We ran r2SCAN meta-GGA on the Sc-Zr-Ni-Cu compound ScZrNiCu (F4̄3m) and found that its electron occupation of the 3d subshell per scandium atom is 1.9, its occupied Sc 3d band center relative to the Fermi level is -2.24 eV, its electron occupation of the 4d subshell per zirconium atom is 3.3, its occupied Zr 4d band center relative to the Fermi level is -2.27 eV, its electron occupation of the 3d subshell per nickel atom is 8.8 and its occupied Ni 3d band center relative to the Fermi level is -2.19 eV.
When the Fe-Co-Ga compound Fe₃Co₈Ga₅ (R3̄m) is calculated with r2SCAN meta-GGA, the electron occupation of the 4p subshell per gallium atom is 2.6 and the occupied Ga 4p band center relative to the Fermi level is -4.18 eV.
When the silver nickel vanadium selenide AgNi₂VSe₄ (P4̄2m) is calculated with r2SCAN meta-GGA, the electron occupation of the 4p subshell per selenium atom is 4.5 and the occupied Se 4p band center relative to the Fermi level is -3.89 eV.
When the rhodium zinc gallium boride Rh₅Zn₂GaB₂ (P4/mbm) is calculated with r2SCAN meta-GGA, the electron occupation of the 4d subshell per rhodium atom is 8.4, the occupied Rh 4d band center relative to the Fermi level is -2.94 eV, the electron occupation of the 3d subshell per zinc atom is 10, the occupied Zn 3d band center relative to the Fermi level is -7.26 eV, the electron occupation of the 4s subshell per gallium atom is 1.1 and the occupied Ga 4s band center relative to the Fermi level is -7.52 eV.
We ran r2SCAN meta-GGA on the Zr-Ta-Nb compound ZrTa₂Nb₆ (C2/m) and found that its electron occupation of the 4d subshell per zirconium atom is 3.1, its occupied Zr 4d band center relative to the Fermi level is -1.62 eV, its electron occupation of the 5d subshell per tantalum atom is 3.9, its occupied Ta 5d band center relative to the Fermi level is -1.67 eV, its electron occupation of the 4d subshell per niobium atom is 4.3 and its occupied Nb 4d band center relative to the Fermi level is -1.64 eV.
We ran r2SCAN meta-GGA on the nickel tin arsenide Ni₄SnAs₃ (Imm2) and found that its electron occupation of the 3d subshell per nickel atom is 8.9, its occupied Ni 3d band center relative to the Fermi level is -2.39 eV, its electron occupation of the 5s subshell per tin atom is 1.5, its occupied Sn 5s band center relative to the Fermi level is -7.83 eV, its electron occupation of the 5p subshell per tin atom is 2.6 and its occupied Sn 5p band center relative to the Fermi level is -3.96 eV.
We ran r²SCAN+rVV10 on ZrSb (P63/mmc) and found that its electron occupation of the 4d subshell per zirconium atom is 3.2, its occupied Zr 4d band center relative to the Fermi level is -2.61 eV, its electron occupation of the 5s subshell per antimony atom is 1.5, its occupied Sb 5s band center relative to the Fermi level is -10.11 eV, its electron occupation of the 5p subshell per antimony atom is 3.7 and its occupied Sb 5p band center relative to the Fermi level is -3.43 eV.
When the gallium uranium bromide GaUBr₆ (C2/m) is calculated with r²SCAN+rVV10, the electron occupation of the 4s subshell per gallium atom is 1.9, the occupied Ga 4s band centre relative to the VBM is -2.96 eV, the electron occupation of the 4p subshell per gallium atom is 1.0, the electron occupation of the 6d subshell per uranium atom is 2.5, the electron occupation of the 5f subshell per uranium atom is 2.8 and the occupied U 5f band centre relative to the VBM is -1.23 eV.
When LaYPSe (R3m) is calculated with r²SCAN+rVV10, the electron occupation of the 5d subshell per lanthanum atom is 2.1, the electron occupation of the 4f subshell per lanthanum atom is 0.2, the occupied La 4f band center relative to the Fermi level is -2.51 eV, the electron occupation of the 4d subshell per yttrium atom is 2.0, the electron occupation of the 3p subshell per phosphorus atom is 3.9 and the occupied P 3p band center relative to the Fermi level is -2.95 eV.
We ran r²SCAN+rVV10 on NaClO₄·2H₂O (P1̄) and found that its electron occupation of the 1s subshell per hydrogen atom is 0.3, its occupied H 1s band centre relative to the VBM is -6.01 eV, its electron occupation of the 3p subshell per chlorine atom is 1.4, its occupied Cl 3p band centre relative to the VBM is -7.08 eV, its electron occupation of the 2p subshell per oxygen atom is 4.8 and its occupied O 2p band centre relative to the VBM is -2.61 eV.
We ran r2SCAN meta-GGA on the calcium iron nickel arsenide Ca₂FeNi₃As₄ (P4̄m2) and found that its electron occupation of the 3d subshell per iron atom is 6.7, its occupied Fe 3d band center relative to the Fermi level is -2.99 eV, its electron occupation of the 3d subshell per nickel atom is 8.9, its occupied Ni 3d band center relative to the Fermi level is -2.02 eV, its electron occupation of the 4s subshell per arsenic atom is 1.7 and its occupied As 4s band center relative to the Fermi level is -11.70 eV.
We ran r2SCAN meta-GGA on the Sc-Mg-Ga compound ScMg₂Ga (P4/mmm) and found that its electron occupation of the 3d subshell per scandium atom is 2.1, its occupied Sc 3d band center relative to the Fermi level is -1.22 eV, its electron occupation of the 4s subshell per gallium atom is 1.5, its occupied Ga 4s band center relative to the Fermi level is -6.08 eV, its electron occupation of the 4p subshell per gallium atom is 3.2 and its occupied Ga 4p band center relative to the Fermi level is -2.03 eV.
When BaAg2In2 (I4/mmm) is calculated with r2SCAN meta-GGA, the electron occupation of the 5p subshell per barium atom is 6.0, the occupied Ba 5p band center relative to the Fermi level is -13.80 eV, the electron occupation of the 4d subshell per silver atom is 9.8, the occupied Ag 4d band center relative to the Fermi level is -4.92 eV, the electron occupation of the 5s subshell per indium atom is 1.4 and the occupied In 5s band center relative to the Fermi level is -5.22 eV.
We ran r2SCAN meta-GGA on the Y-Sc-Ru-Ir compound YScRuIr (F4̄3m) and found that its electron occupation of the 5d subshell per iridium atom is 8.1 and its occupied Ir 5d band center relative to the Fermi level is -2.53 eV.
When the yttrium silver telluride YAg₃Te₃ (R3̄) is calculated with r²SCAN+rVV10, the electron occupation of the 4d subshell per silver atom is 9.9, the occupied Ag 4d band centre relative to the VBM is -4.35 eV, the electron occupation of the 4d subshell per yttrium atom is 1.9, the electron occupation of the 5s subshell per tellurium atom is 1.8, the occupied Te 5s band centre relative to the VBM is -11.41 eV and the electron occupation of the 5p subshell per tellurium atom is 4.7.
We ran r²SCAN+rVV10 on Cr1 P1 Se3 (Pnma) and found that its electron occupation of the 3d subshell per chromium atom is 4.8, its occupied Cr 3d band centre relative to the VBM is -2.15 eV, its electron occupation of the 3p subshell per phosphorus atom is 2.9, its electron occupation of the 4p subshell per selenium atom is 4.4 and its occupied Se 4p band centre relative to the VBM is -3.24 eV.
When C2H6KO10P2V2 (P-1) is calculated with r²SCAN+U+rVV10, the electron occupation of the 2p subshell per carbon atom is 3.4, the occupied C 2p band centre relative to the VBM is -5.27 eV, the electron occupation of the 3p subshell per phosphorus atom is 1.2, the occupied P 3p band centre relative to the VBM is -6.37 eV, the electron occupation of the 2p subshell per oxygen atom is 4.9 and the occupied O 2p band centre relative to the VBM is -3.95 eV.
We ran r2SCAN meta-GGA on ordered ZnGe₀.₅Si₀.₅N₂ (P2₁) and found that its electron occupation of the 3p subshell per silicon atom is 1.1, its occupied Si 3p band centre relative to the VBM is -4.66 eV, its electron occupation of the 2p subshell per nitrogen atom is 4.6 and its occupied N 2p band centre relative to the VBM is -3.03 eV.
When C₄H₁₂CoO₉ (Cc) is calculated with r²SCAN+U+rVV10, the electron occupation of the 2p subshell per oxygen atom is 4.9 and the occupied O 2p band centre relative to the VBM is -4.04 eV.
We ran r²SCAN+U on K2 Mn1 O8 P2 (P3̄) and found that its electron occupation of the 3p subshell per potassium atom is 6.0, its occupied K 3p band centre relative to the VBM is -11.09 eV, its electron occupation of the 3d subshell per manganese atom is 4.7, its occupied Mn 3d band centre relative to the VBM is -4.02 eV, its electron occupation of the 3p subshell per phosphorus atom is 1.0 and its occupied P 3p band centre relative to the VBM is -4.73 eV.
When Ho6FeBi2 (P-62m) is calculated with r²SCAN+rVV10, the electron occupation of the 5d subshell per holmium atom is 2.1, the occupied Ho 5d band center relative to the Fermi level is -1.65 eV, the electron occupation of the 3d subshell per iron atom is 6.7, the occupied Fe 3d band center relative to the Fermi level is -2.53 eV, the electron occupation of the 6s subshell per bismuth atom is 1.6 and the occupied Bi 6s band center relative to the Fermi level is -11.37 eV.
When MoIr3Al2 (P4/mmm) is calculated with r2SCAN meta-GGA, the electron occupation of the 4d subshell per molybdenum atom is 5.1, the occupied Mo 4d band center relative to the Fermi level is -3.23 eV, the electron occupation of the 5d subshell per iridium atom is 8.1, the occupied Ir 5d band center relative to the Fermi level is -3.84 eV, the electron occupation of the 3p subshell per aluminum atom is 2.2 and the occupied Al 3p band center relative to the Fermi level is -5.36 eV.
We ran r2SCAN meta-GGA on the Ho-Co-Ga compound Ho₆Co₂Ga (Immm) and found that its electron occupation of the 5d subshell per holmium atom is 2.1, its occupied Ho 5d band center relative to the Fermi level is -1.60 eV, its electron occupation of the 3d subshell per cobalt atom is 7.9, its occupied Co 3d band center relative to the Fermi level is -1.83 eV, its electron occupation of the 4s subshell per gallium atom is 1.2 and its occupied Ga 4s band center relative to the Fermi level is -6.22 eV.
When the potassium cadmium neptunium bromide KCdNpBr₆ (P3̄1c) is calculated with r²SCAN+U, the electron occupation of the 3p subshell per potassium atom is 6.0, the occupied K 3p band centre relative to the VBM is -13.17 eV, the electron occupation of the 4d subshell per cadmium atom is 10, the occupied Cd 4d band centre relative to the VBM is -8.15 eV, the electron occupation of the 6d subshell per neptunium atom is 1.7 and the electron occupation of the 5f subshell per neptunium atom is 4.2.